The recoil ejection of Cl from the surface of rearranged form of bare β-Ga2O3(010), then modified (O replaced by 2 Cl: 0.7 per nm²) (kick along the outward normal to the Cl atom, which has 2 Cl-Ga bonds to the surface and is outermost, 1.37 nm² cell at 0 K) was studied in PBEsol on r2SCAN geometries (remark: not checked against measurements), where its energy cost of removing a neutral chlorine atom with all atomic positions fixed equals 4.70 eV.